First-principles data

Al1 B5 N6 in No. 5 by r2SCAN+rVV10 → calculated band gap 4.20 eV
Ir4Sb4SeS3 in R3 by TASK → calculated band gap 1.85 eV